We ran PBE0-D3(BJ)/SMD//B3LYP-D4 on aqueous Mo-O scission with HF2⁻ as the etching species (MoO2(OH)-OMoO2OH cluster for MoO3) (6 further explicit waters, etchant at 1 mol/L, a path on which the metal first binds the new group) (remark: this method missed its lab check; the metal has fewer neighbors than in many solids, so may react far more easily than its film; the metal may hold too few waters; ωB97M-V's barriers on metals are below measured ones; forms with a further bridge, which can be much lower, were left out) and found that its activation free energy at 25 °C (largest rise from the reactants or any earlier minimum) is 30.6 kJ mol⁻¹ and its log10 k (Eyring, per bond, k in s⁻¹, 25 °C, 1 M etchant) is 7.4. When a near-interface V_Ga for SiO2 on polar-face GaN (6.0 Å into the GaN from interface 1, the Ga face, (0001), of GaN against SiO2, at a site bonded to 4 N) is calculated with r²SCAN (remark: one site in one model; not converged with the cell's size; an unsure charge correction; the same calculation in HSE06 missed its lab check), the trap energy ET − EV for the -1/-2 transition, with respect to the GaN valence band is 1.33 eV and the trap energy ET − EV for the -2/-3 transition, with respect to the GaN valence band is 1.70 eV. We ran DD-r²SCAN on an As substitutional next to a N interstitial defect in silicon (net spin 1 μB at charge +1 and 0 μB at charge 0) (remark: one charge is never the lowest (negative U); from an extrapolated curve; such values missed their lab check) and found that its reorganization energy in charge state +1, from the optimized geometry of charge state 0 is 0.29 eV and its Huang–Rhys factor for lattice relaxation after the charge-state change 0 → +1, evaluated in charge state +1 is 16. We ran harmonic transition-state theory on rev-vdW-DF2 on the reaction H2O* + O* → 2 OH* on Si-terminated NbSi2(10-12) precovered with 13.7 O per nm² (1.53 nm² cell) (remark: this method missed its lab check on clean surfaces' barriers; the surface itself rearranges; the layer has a lower arrangement that the search missed; the layer rearranges into a higher form than its reference, and a lower one may exist; may include a further rebuilding of the surface; the barrier may be too low, as DFT didn't follow the whole path) and found that its log10 of the reverse reaction rate per site in s⁻¹ at unit coverages and 300 °C is -12.7. We ran HSE on an Al substitutional on Sb in BiSbTe3 in #10 (an ordered alloy) and found that its nearest-neighbour distance dNN of Al (neighbour: Te), charge 0 is 2.80 Å and its Al dopant offset from the lattice site at q = 0 is 0.17 Å. When a 5-layer stack of H-MoTe2 in AbA BcB CaC AbA CaC stacking (sites lettered from the bottom, anions in capitals) is calculated with HSE06 on r²SCAN+rVV10 geometries (remark: not checked against measurements), the calculated energy gap is 1.30 eV. When the reaction N2H4(g) + Cl* → N2H3* + HCl(g) (exchange with a surface group; the molecule's H atom bonds to the surface group's Cl atom, and the rest of the molecule stays on the surface) at a surface Ga atom on otherwise hydrogen-covered GaN(0001) surface (H on three top atoms in four, a neighbouring Ga bears H, 1.05 nm² cell) is calculated with ωB97M-V//r²SCAN+rVV10 (remark: not checked against measurements; the barrier may be largely the molecule's release from another site; the products lie above the transition state; the saddle covers only part of the step), the ΔE‡ (from the adsorbed state) is 0.30 eV, the relative energy of the transition state (zero = separated reactants) is -1.85 eV and the energetic span δE, max(Ej − Ei) with state j after state i, desorption included is 2.33 eV. We ran HSE06 on r²SCAN geometries on an In atom (bonded to 6 O; 2.51 Å from the defect) at interstitial H (charge -1; as a hydroxyl; nearest metals In at 2.5 Å, In at 2.6 Å, In at 2.6 Å, In at 2.7 Å and In at 3.0 Å) in amorphous form of In2O3 (remark: such values missed their lab check, which had only other elements; a learned potential made the glass; it may ionize in a larger cell; metals trap two of the electrons, and in HSE06 such forms are almost never as stable as charge +1; includes a lasting rearrangement of the glass) and found that its C_Q (e²qQ/h) of ¹¹⁵In is 186 MHz. When a surface Cu atom (bonded to H and O, and to Si of the adsorbate; 0.7 Å below the adsorbate-free surface's top heavy atom) beside reacted trisilylamine (split into H8NSi3 (on Cu and O) and H (on Cu)) on bare, unpassivated (111) Cu2O (coverage 0.81 per nm²) is calculated with r²SCAN+rVV10 (remark: another termination may be more stable; the surface is metastable, as it has a lower form; other products may be lower), the Cu-H bond distance is 1.58 Å, the Cu-O bond distance is 1.89 Å and the Cu(surface)-Si(adsorbate) bond distance is 2.81 Å. We ran HSE06 on r²SCAN geometries on Cd-doped 4H-SiC (P6₃mc, 3.0×10²¹ cm⁻³, 6.25% of C sites substituted) (periodic array of neutral dopants, site beside 4 Si (hexagonal), at the undoped r2SCAN lattice, site symmetry 3m, no spin-orbit coupling) (remark: not checked against measurements) and found that its calculated Eg (undoped host) is 3.137 eV. When anatase TiO2 with 4 V for Ti and 1 Ti vacancy in 12 formula units (lowest arrangement found, stress-free, space group P1, the ideal anatase cell's axes a ≤ b) is calculated with DFT-LDA (remark: not checked against measurements), the lattice constant a is 3.716 Å, the b lattice parameter is 3.735 Å, the lattice parameter c is 9.247 Å, the volume per f.u. is 32.08 Å^3 and the maximum deviation of the cell angles from 90° is 0.4 °. When La on Hf's site next to Zr on Hf's site in monoclinic HfO2 in P21/c (charge +1, spin 1, about C1 symmetry, nucleus: La with 7 O at 2.31 to 2.42 Å, part of the defect, 2.34 Å from the atom with the most spin) is calculated with DD-PBE0 on HSE06 geometries (remark: the isotropic part lacks core polarization), the ¹³⁹La isotropic hyperfine coupling constant is 92.3 MHz and the b(¹³⁹La) (A∥ = a_iso + 2b) is -17.4 MHz. When an O atom (bonded to 2 In and 2 Ga; 3.28 Å from the defect) at interstitial H (charge -1; as a hydroxyl; nearest metals Ga at 2.5 Å, Ga at 2.6 Å, Ga at 2.6 Å, In at 2.8 Å and In at 2.8 Å) in amorphous In-Ga-Zn-O (In:Ga:Zn = 3:2:1) is calculated with r²SCAN (remark: not checked against measurements; a learned potential made the glass; it may ionize in a larger cell; metals trap two of the electrons, and in HSE06 such forms are almost never as stable as charge +1; includes a lasting rearrangement of the glass; without the cell's charged background, about 0.2 eV higher per unit of positive charge; with the core hole its sign may differ), the initial-state chemical shift of the O 1s binding energy from its mean in the defect-free film is 0.32 eV and the initial-state O 1s core-level binding energy shift relative to the same atom in the defect-free structure is -0.28 eV. When Zn on Ga's site next to a vacancy of As in zinc-blende GaAs in F-43m (net spin 0 μB at charge +2 and 1 μB at charge +1) is calculated with r²SCAN (remark: one charge is never the lowest (negative U); such barriers missed their lab check, and real ones can be far lower), the Eb,p (classical, CC diagram, q = +1 before capture) is 0.03 eV and the Marcus hole-capture barrier, q = +1 is 0.02 eV. We ran PBE0-D3(BJ)/SMD//B3LYP-D4 on the wet-etch step in which HF, with H3O⁺ present, breaks the Si-Si bond of SiH2-Si on an edge of a ten-atom silicon cluster terminated by H (cluster model of the (100) Si face), in aqueous solution (3 further explicit waters, etchant at 1 mol/L, its parts already together, direct path with no adduct) (remark: this method missed its lab check; the change with temperature is unreliable) and found that its per-bond log10 TST rate (rate in s⁻¹) for 1 M preassociated etchant at T = 80 °C is -8.7. When a Sb substitutional in cubic diamond (carbon) (charge 0, spin 1/2, about C3v symmetry, nucleus: C with 3 C at 1.51 Å and 1 Sb at 1.89 Å, 1.89 Å from the atom with the most spin) is calculated with DD-PBE0 on HSE06 geometries (remark: the cell is far too small for this state), the carbon-13 contact hyperfine coupling is 43.7 MHz, the axial component b of the carbon-13 hyperfine tensor (A∥ = a + 2b) is 0.79 MHz and the N↑ − N↓ in the atom's Voronoi cell is 0.015 electrons.